Calculated properties

We ran GGA-PBE on NbSe2Br2 (P-1) and found that its ρ is 4.40 g/cm³, its decomposition energy (negative if stable) is 1 meV/atom and its cohesive energy is 3.78 eV atom⁻¹.
When Tl2Te (Fm-3m) is calculated with HSE, the computed band gap is 0.00 eV.
When Nb3Zr (Cmme) is calculated with r²SCAN, the ρ is 8.00 g/cm³, the decomposition energy (negative if stable) is 54 meV/atom, the cohesive energy is 6.19 eV atom⁻¹ and the D(E_F) is 1.33 per eV per atom.
When PdLi2Sb2 (P21/c) is calculated with r2SCAN+rVV10, the volume is 21.3 Å3/atom.
We ran HSE on SnNaP (P63mc) and found that its computed direct gap E_g^dir is 1.53 eV, its ρ is 3.64 g/cm³ and its decomposition energy (negative if stable) is 29 meV/atom.
We ran GGA-PBE on ZnNiCr8 (P4mm) (nonmagnetic calculation) and found that its shear modulus G is 89 GPa and its elastic modulus is 235 GPa.
When FeB2O3F2 (P2/c) is calculated with r2SCAN+U, the formation enthalpy is -2.51 eV atom⁻¹.
When ZnLiGe (P-6m2) is calculated with GGA-PBE, the formation enthalpy is -0.25 eV atom⁻¹.